{"compound": "orthorhombic LaScC", "space_group": "No. 59", "method": "PBEsol", "density of states within about 0.4 eV of the Fermi energy [states/eV per atom]": 0.958}
{"compound": "monoclinic HfZrS2Se2", "space_group": "No. 6", "system": "two-dimensional crystal, 2 layers thick", "method": "HSE06+D3(BJ)", "remark": "doubtful", "electron band mass [m_0]": 0.45}
{"compound": "(010) monoclinic Na2Li2NpO5 surface", "space_group": "No. 8", "system": "4.5 Å slab", "method": "PBEsol", "mean nearest-neighbour distance [Å]": 2.054, "distance between the top and bottom atomic planes of the slab [Å]": 2.605, "shortest interatomic distance [Å]": 1.956}
{"compound": "monoclinic Sr2LaInTe4", "space_group": "No. 10", "system": "neutral lanthanum antisite on the strontium site (site 1 of 2), supercell size: 32 atoms, reference: pure elements", "method": "r2SCAN", "formation energy E_f [eV]": 0.16}
{"compound": "CsAgBr2Cl", "space_group": "I4/mmm", "system": "Se substituting for Cl, 1 in 6", "method": "r2SCAN", "net magnetic moment of the simulation cell (spin only) [Bohr magnetons]": 0.905}
{"compound": "Cs2TaBr6", "space_group": "Fm-3m", "system": "(110) surface, 7.5 Å film", "method": "r2SCAN", "workfunction [eV]": 3.74}
{"compound": "tetragonal K2CoSnO4", "space_group": "No. 82", "system": "neutral potassium vacancy (site 2 of 2), supercell size: 32 atoms, reference: pure elements", "method": "HSE06", "remark": "doubtful: it includes the strain energy of another functional's geometry", "formation energy E_f [eV]": 3.46}
{"compound": "tetragonal La2Hf2O5Se2", "space_group": "No. 139", "method": "MACE-MPA-0 (machine-learned potential)", "bulk modulus B_0 [GPa]": 99}
{"compound": "TaNb4", "space_group": "I4/m", "system": "Ti substituting for Ta, 1 in 5", "method": "HSEsol", "density of states within about 0.4 eV of the Fermi energy [states/eV per atom]": 1.137}
{"compound": "tetragonal Cu9SbAs2S12", "space_group": "No. 121", "system": "germanium-for-arsenic substitution, 1-in-4 replacement", "method": "PBEsol", "remark": "doubtful: it relaxed to a cell whose proportions differ from the given one's by over 8%", "density of states within about 0.4 eV of the Fermi energy [states/eV per atom]": 0.316}
{"compound": "monoclinic Pt3Sn4", "space_group": "No. 12", "method": "PET-OMat-S (machine-learned potential)", "V/N [Å³ per atom]": 21.5}
{"compound": "monoclinic In3GaAl2Sb6", "space_group": "No. 3", "system": "neutral indium vacancy (site 2 of 2), 24-atom host supercell", "method": "r2SCAN", "average outward breathing displacement of the defect's nearest neighbours [Å]": -0.259, "largest displacement magnitude among host-lattice atoms [Å]": 0.377}